DFT results

Calculations on monoclinic Ge2I4La3Y (Pm) with PBEsol0 (remark: doubtful: it includes the strain energy of another functional's geometry) yield a formation energy referenced to the R-3m phases of La2GeI2 and Y2GeI2 of 6.393 meV per atom.